Simulation summary

- Y in place of Hf paired with a vacancy of O at the 180° domain wall on (010) in polar orthorhombic (Pca21) HfO2, with the tetragonal pattern kept and the polar layers in register, charge +1, defect at (0, 0, 0) and (-0.25, -0.25, 0.25) of the non-polar parent's cell, 3-fold O site, one defect per 53 Å² of wall, wall moving with oxygen staying in its cation tetrahedron: HSE06 on r2SCAN+rVV10 geometries (remark: not checked against measurements) energy barrier for moving the defect-free domain wall over the same wall area 0.254 eV
- La in place of Zr paired with a vacancy of O at the 180° domain wall on (010) in polar orthorhombic (Pca21) ZrO2, with the tetragonal pattern reversed and the polar layers in register, which is locally Pbca, charge +1, defect at (0, 0, 0) and (0.25, -0.25, -0.25) of the non-polar parent's cell, 3-fold O site, one defect per 54 Å² of wall, wall moving with oxygen crossing the cation plane: r2SCAN+rVV10 (remark: not checked against measurements) energy barrier for moving the defect-free domain wall over the same wall area 0.656 eV
- Y in place of Hf paired with a vacancy of O at the 180° domain wall on (010) in polar orthorhombic (Pca21) Hf0.5Zr0.5O2, with the tetragonal pattern reversed and the polar layers in register, which is locally Pbca, cations ordered in planes that alternate along c, charge +1, defect at (0, 0, 0) and (-0.25, -0.25, -0.25) of the non-polar parent's cell, 3-fold O site, one defect per 53 Å² of wall, wall moving with oxygen crossing the cation plane: LDA on r2SCAN+rVV10 geometries (remark: not checked against measurements) energy barrier for moving the defect-free domain wall over the same wall area 0.766 eV
- paired Al_Hf and V_O at the 180° DW on (010) in o-Hf₀.₅Zr₀.₅O₂ (Pca2_1), tetragonal pattern preserved, polar layers aligned, layered cation ordering along c, charge state +1, defect at (0, 0, 0) and (-0.25, -0.25, 0.25) in the nonpolar parent cell, 3-fold coordinated O site, one defect per 53 Å² of wall area, wall motion with O remaining inside its cation tetrahedron: r2SCAN+rVV10 (remark: not checked against measurements) energy barrier for moving the defect-free domain wall over the same wall area 0.141 eV
- La_Hf defect at the head-to-tail 90° (011) domain wall in Pca21 HfO₂, twinning operation (a,c,b) with b and c exchanged, wall area per defect 74 Å², defect charge state -1, at (x, y, z) = (0, 0, 0) in the nonpolar parent cell, oxygen not exiting its cation tetrahedron during wall migration: HSE06 on r2SCAN+rVV10 geometries (remark: not checked against measurements) energy barrier for moving the defect-free domain wall over the same wall area 0.060 eV
- substitutional Si_Hf defect at the (010) 180° domain wall of Pca2_1 HfO₂, with the tetragonal pattern reversed and the polar layers in register, which is locally Pbca, at +1% biaxial strain across the polar axis, charge 0, defect at (0, 0, 0) of the non-polar parent's cell, one defect per 53 Å² of wall, wall moving with oxygen crossing the cation plane: HSE06 on r2SCAN+rVV10 geometries (remark: not checked against measurements) energy barrier for moving the defect-free domain wall over the same wall area 0.973 eV
- substitutional Hf_Zr defect at the (100) 180° domain wall of Pca2_1 Hf₀.₅Zr₀.₅O₂, same tetragonal pattern in both domains, no polar-layer offset, cation species alternating by plane along [001], defect charge 0, site (0.5, 0, 0.5) of the nonpolar parent cell, wall area per defect 51 Å², wall moving by the shift-inside path (O stays within its cation tetrahedron): LDA on r2SCAN+rVV10 geometries (remark: not checked against measurements; depends on the cell's width) energy barrier for moving the defect-free domain wall over the same wall area 0.293 eV
- O-site vacancy at the (010)-plane 180° domain wall in Pca2₁ orthorhombic HfO₂, with the tetragonal pattern reversed and the polar layers in register, which is locally Pbca, charge +2, defect at (0.25, 0.75, 0.25) of the non-polar parent's cell, 3-fold O site, one defect per 53 Å² of wall, wall moving with oxygen staying in its cation tetrahedron: r2SCAN on r2SCAN+rVV10 geometries (remark: not checked against measurements) energy barrier for moving the defect-free domain wall over the same wall area 2.063 eV